Within RPBE//rev-vdW-DF2, chain-C6 adsorbed on Al-terminated Al3Ta(110) (chain-C6: a chain of bare carbon atoms) (remark: the same calculation in rev-vdW-DF2 missed its lab check) is found to have a formation energy (against CH4(g) and H2(g)) of 12.84 eV.
A Ga atom (with a share of the trapped electrons; neighbours O at 1.84, 1.89 and 1.92 Å; nearest metal In at 2.57 Å; 2.71 Å from the defect) at interstitial H (charge -1; as a hydroxyl; nearest metals In at 2.6 Å, Ga at 2.7 Å, In at 2.7 Å, In at 3.1 Å and Zn at 3.2 Å) in amorphous In-Ga-Zn oxide (In:Ga:Zn = 10:1:1) was studied in r²SCAN ΔSCF (remark: not checked against measurements; a learned potential made the glass; metals trap two of the electrons, and in HSE06 such forms are almost never as stable as charge +1; includes a lasting rearrangement of the glass; without the cell's charged background, about 0.2 eV higher per unit of positive charge), where its core-level Ga 2p binding-energy shift (relative to its element's mean in the defect-free film) equals -0.25 eV.
Within PBE0-D3(BJ)/SMD//B3LYP-D4, the aqueous reaction between the HF2⁻ anion and SiH3-Cl that breaks the Si–Cl bond (3 further explicit waters, etchant at 1 mol/L, associative path) (remark: this method missed its lab check; no saddle was found, so a constrained structure stands in for it) is found to have a Gibbs energy of the first transition state relative to the separated reactants (Si-F forms, 25 °C) of 25.4 kJ/mol and a Gibbs energy of the second transition state relative to the separated reactants (Si-Cl breaks, 25 °C) of -0.3 kJ/mol.
Within LAK on r²SCAN geometries, an O atom (bonded to 1 In and 3 Zn at 1.97 to 2.08 Å) in amorphous oxide of In and Zn in the atomic ratio 1:3 (defect-free, quenched sample 4) (remark: such values missed their lab check; a learned potential made the glass) is found to have a quadrupole coupling C_Q of ¹⁷O of -2.00 MHz.
Within RPBE//PBE0-D3(BJ), the gas-phase reaction Al(CH3CH(CH2)CH3)2(iPr-amd) → AlH(CH3CH(CH2)CH3)(iPr-amd) + CH3C(CH2)CH3 (iPr-amd: N,N'-diisopropylacetamidinate) (remark: the same calculation in ωB97M-V missed its lab check) is found to have a reaction enthalpy at 298 K of 54.0 kJ/mol.
Within r²SCAN, an O atom (bonded to 2 In and 2 Ga; 3.36 Å from the defect) at interstitial H (charge -1; as H on metal; nearest metals Ga at 1.5 Å, Zn at 2.6 Å, Ga at 3.0 Å, Ga at 3.0 Å and Ga at 3.1 Å) in amorphous In-Ga-Zn-O (In:Ga:Zn = 1:3:2) (remark: not checked against measurements; a learned potential made the glass; usually not the lowest form at this charge; without the cell's charged background, about 0.2 eV higher per unit of positive charge; with the core hole its sign may differ) is found to have an initial-state O 1s binding-energy shift (relative to its element's mean in the defect-free film) of 0.02 eV and an initial-state O 1s binding-energy shift (relative to the same atom without the defect) of -0.38 eV.
tetragonal (P42/nmc) HfO2 with Zr on 50% of the cation sites, with the dopants filling adjacent cation planes in turn, normal to the polar phase's a axis (stress-free, Hf16Zr16O64 cell) was studied in LDA, where its shortest edge of the pseudocubic cell equals 5.017 Å, its middle edge of the pseudocubic cell equals 5.017 Å and its longest edge of the pseudocubic cell equals 5.107 Å.
Ga-O bond cleavage by HCl in aqueous solution in Ga(OH)2(H2O)-OSn(OH)3 (a cluster model for In, Ga, Zn or Sn oxides such as IGZO or ITO) (3 further explicit waters, etchant at 1 mol/L, its parts already together, a path on which the metal first binds the new group) was studied in ωB97M-V/C-PCM//B3LYP-D4 (remark: this method missed its lab check; includes the metal's uptake of water; the metal may hold too few waters; forms with a further bridge, which can be much lower, were left out), where its Gibbs energy of the reactant complex relative to the separated reactants (25 °C) equals -108.3 kJ/mol, its Gibbs energy of the first transition state relative to the separated reactants (Ga-Cl forms and H transfer, 25 °C) equals -92.8 kJ/mol, its Gibbs energy of the intermediate relative to the separated reactants (with the bond whole and a new group other than water on the metal, 25 °C) equals -117.8 kJ/mol and its Gibbs energy of the product complex relative to the separated reactants (25 °C) equals -104.7 kJ/mol.
Within ωB97M-V//ωB97X-D3(BJ), gaseous NiCp (name: (cyclopentadienyl)nickel) (remark: not checked against measurements) is found to have a vertical electron affinity of 0.50 eV.
Within transition-state theory on ωB97M-V//r²SCAN+rVV10, PH3 adsorbed on Si(100)-(2×1), with one H on each dimer atom (1.18 nm² cell, gas at 10 Pa) (remark: not checked against measurements) is found to have a log10 of the equilibrium fractional coverage by the intact molecule, ignoring reactions (250 °C) of -8.1.
a free-standing Hf0.5Zr0.5O2 slab (parent phase: polar orthorhombic Pca21, orientation: (111), cation layers: 2) (polar axis c, Hf and Zr in alternate planes, with 4 H2O taken up on each face per 45 Å² cell) was studied in r²SCAN on r²SCAN+rVV10 geometries (remark: not checked against measurements), where its energy of the crystal that it was cut from relative to the bulk monoclinic (P21/c) phase equals 54.6 meV per cation.
Within r²SCAN, polar Pca2₁ ZrO2 with cation-site fractions of 6.25% Y and 6.25% Ta (stress-free, one quasi-random Zr28Y2Ta2O64 cell, single domain, axis 1 the long one and 3 along the polarization as counted from fluorite) (remark: not checked against measurements) is found to have an elastic constant C44 of 84 GPa, an elastic constant C55 of 81 GPa and an elastic constant C66 of 118 GPa.
the first transition state in the aqueous cleavage of the Si-O bond of Si-OH at a corner of the cage Si4O6, whose other corners bear H (a cluster model of SiO2) by HF (3 further explicit waters, etchant at 1 mol/L, associative path; at this point: Si-F forms) was studied in ωB97M-V/SMD//B3LYP-D4, where its Si-O Wiberg bond order (bond to the leaving group) equals 0.82, its intrinsic atomic orbital charge on the central Si equals 1.91 e, its intrinsic atomic orbital charge on the leaving O equals -0.88 e and its Si-F Wiberg bond order (forming bond) equals 0.16.
Within r²SCAN+rVV10//rev-vdW-DF2, the reaction RhCl(PF3)2* → RhCl(PF3)* + PF3* on Rh(111) precovered with 10.2 Si per nm² (1.57 nm² cell) (remark: the same calculation in rev-vdW-DF2 missed its lab check on clean surfaces' barriers; an adsorbed state may be short-lived; it may split as it lands; the surface itself rearranges; only an estimate, as no saddle converged; the slab's lower magnetic state isn't used) is found to have an activation barrier from the adsorbed reactant of 0.58 eV.
The reaction SiMe2(nBu)(NMe2) → SiMe2(nBu)* + NMe2* (SiMe2(nBu)(NMe2) = butyl(dimethylamino)dimethylsilane) on bare W(110) (1.13 nm² cell) was studied in r²SCAN+rVV10 (remark: this method missed its lab check on barriers; a lower path may exist; crowded by its periodic images), where its activation barrier (from the adsorbed state) equals 0.54 eV and its transition-state energy (relative to the separated reactants) equals -1.18 eV.
Within GGA-PBEsol, the band of the bend of OH bonded to Si (the 3rd highest in wavenumber of 3 such; one mode per cell) at the reacting site after the step O-H* + Mo(NtBu)2(NMe2)2 → O-Mo(NtBu)2(NMe2)* + HNMe2 on α-cristobalite SiO2(101) with 4.9 single silanols per nm² (1.6 nm² cell) (remark: not checked against measurements; the product may have lower forms; less sure, as it couples to atoms that were held; rough, from few k-points) is found to have an infrared intensity (per cell, summed over both in-plane directions) of 11 km/mol.
one Nb atom on free-standing monolayer 1H-MoS2 with one Mo vacancy (where it lands) was studied in r²SCAN+rVV10, where its Bader charge of Nb equals 1.72 e, its Hirshfeld moment of Nb equals 0.13 μB, its net spin moment equals 1 μB, its shortest Nb-S distance equals 2.44 Å and its shortest Nb-Mo distance equals 3.19 Å.
Within r²SCAN+rVV10, the reaction O-[C4H12NSi]* + MoCl5 → O-MoCl4* + [C4H12NSi]Cl at a full inhibitor layer of bis(dimethylamino)dimethylsilane (bound by SiMe2(NMe2)2 + H* → SiC4H12N* + C2H7N; 1.7 per nm²) on amorphous HfO2 with 6.7×10¹⁴ OH/cm² (1.19 nm² cell) (remark: an unconfirmed saddle; one patch of a glass that a learned potential made; other bonds change too) is found to have a Bader charge of the reacting O atom at the transition state of -0.98 e, a Bader charge of the reacting Si atom at the transition state of 2.97 e, a Bader charge of the reacting Mo atom at the transition state of 2.21 e and a Bader charge of the reacting Cl atom at the transition state of -0.65 e.
The H–vacancy complex (H_i–v_Si) in zinc blende Si0.5Ge0.5 (an ordered alloy, charge 0, spin 1/2, about Cs symmetry, nucleus: H with 1 Ge at 1.54 Å, part of the defect, 2.82 Å from the atom with the most spin) was studied in HSE, where its isotropic ¹H hyperfine coupling a equals 0.10 MHz, its axial ¹H hyperfine coupling b (A∥ = a + 2b) equals 3.19 MHz and its net spin on the atom (in its Voronoi cell) equals 0.043 electrons.
Within LAK on r²SCAN geometries, a Zn atom (neighbours O at 1.92, 1.93 and 2.01 Å; H at 1.66 Å; nearest metal Zn at 2.93 Å; 1.66 Å from the defect) at interstitial H (charge -1; as H on metal; nearest metals Zn at 1.7 Å, Zn at 1.7 Å, Ga at 2.8 Å, Zn at 3.4 Å and Ga at 3.5 Å) in InGaZnO4 (amorphous) (remark: such values missed their lab check; a learned potential made the glass; usually not the lowest form at this charge; includes a lasting rearrangement of the glass) is found to have a quadrupole coupling C_Q of ⁶⁷Zn of 10.3 MHz and a field-gradient asymmetry η of 0.69.
Within HSE06 at r²SCAN's lattice, the H–Cu complex (H_i–Cu_Zn) in ZnO (charge +1, Cs symmetry, local vibrational mode: the highest of 4, mainly a stretch of O-H) is found to have a harmonic wavenumber of 3770 cm-1.
[BaF(H2O)7]+ (solvent: water) (dodecahedral, singlet) was studied in ωB97M-V/SMD//B3LYP-D4 with 12 explicit outer waters, where its total intrinsic atomic orbital charge on the outer waters equals 0.29 e.
gaseous SiH2(iBu) (name: dihydrido(isobutyl)silicon) was studied in ωB97M-V//ωB97X-D3(BJ), where its change in the cation's energy on relaxing from the neutral's geometry equals -1.15 eV and its change in the anion's energy on relaxing from the neutral's geometry equals -0.57 eV.
Within HSE, Sc3MgRu2 (space group P4/mmm) (remark: not checked against measurements) is found to have a Fermi surface area summed over both spins of 24.6 Å⁻², a mean Fermi velocity of 5.90 ×10⁵ m/s and a density of states at the Fermi level of 0.540 states/(eV atom).
Within PBEsol ΔSCF on r²SCAN+rVV10 geometries, a Xe atom (bonded to Ti of the surface) of reacted XeF2 (split into Xe (on Ti) and 2 × F (on Ti)) on pristine (001) facet of C54-type TiSi2 (coverage 0.64 per nm²) (remark: not checked against measurements; the thin slab distorts; the surface is metastable, as it has a lower form; other products may be lower) is found to have a core-level Xe 3d5/2 binding-energy shift (relative to Xe bonded to 2 F in gaseous XeF2, after adding the adsorbate-free surface's work function) of -4.66 eV.
Within LC-ωPBE-D3(BJ)/SMD//B3LYP-D4, silicon–hydrogen bond hydrolysis in Si(OH)3-H by liquid water (3 further explicit waters, in pure water, associative path) (remark: this method missed its lab check; the change with temperature is unreliable) is found to have a log10 of the Eyring rate per bond in s⁻¹ (80 °C, in pure water) of -4.2 and a log10 of the Eyring rate per bond in s⁻¹ (160 °C, in pure water) of -2.6.
Within r²SCAN-D4/SMD//B3LYP-D4, the aqueous oxidation of the Si-C bond of Si(OSiH3)3-CH3 (a cluster model of a low-k organosilicate) by peracetic acid (3 further explicit waters, etchant at 1 mol/L, multistep oxidation) (remark: this method missed its lab check) is found to have a Gibbs energy of the reactant complex relative to the separated reactants (25 °C) of 25.4 kJ/mol, a Gibbs energy of the intermediate relative to the separated reactants (adduct, 25 °C) of 85.7 kJ/mol, a Gibbs energy of the second transition state relative to the separated reactants (C-O forms, Si-C breaks, O-O breaks and H transfer, 25 °C) of 107.8 kJ/mol and a Gibbs energy of the product complex relative to the separated reactants (25 °C) of -305.1 kJ/mol.
an isolated pair of neutral Na and Hf atoms (lowest electronic state found, spin-unrestricted) was studied in scalar-relativistic Hartree-Fock (remark: unlike r2SCAN's), where its net number of unpaired spins (0.9 Å apart) equals 3, its net number of unpaired spins (1 Å apart) equals 3 and its net number of unpaired spins (1.1 Å apart) equals 3.
Within rev-vdW-DF2, CH3N adsorbed on Ru/Si-terminated CsCl-type RuSi(110) (remark: this method missed its lab check) is found to have a formation energy (against CH4(g), NH3(g) and H2(g)) of 0.58 eV.
Within LC-ωPBE-D3(BJ)/SMD//B3LYP-D4, the aqueous cleavage of the Si-C bond of SiF3-CH3 (a cluster model of a low-k organosilicate) by water (3 further explicit waters, in pure water, an alternative to the lowest path found, associative path) (remark: this method missed its lab check) is found to have a Gibbs energy barrier at 25 °C (largest rise from the reactants or any minimum reached first) of 149.8 kJ/mol.
Intact adsorbed TaF5 on (0001) surface of β-Si3N4 with NH2 and NH coverages of 6.0 and 6.0 nm⁻² (coverage 0.67 per nm²) was studied in r²SCAN on r²SCAN+rVV10 geometries, where its shift of the vacuum level by the adsorbate (relative to the adsorbate-free surface) equals 1.10 eV.
Within PBEsol on r²SCAN geometries, vacancy-assisted W migration in Ti3SiC2 (space group P63/mmc) (on Si's site, paired with a vacancy of Si) (remark: not checked against measurements; activation energies built on it missed their lab check) is found to have a migration barrier (within the (001) plane) of 0.99 eV and a top of the highest hop in which the guest moves (above the lowest guest-vacancy pair) of 0.99 eV.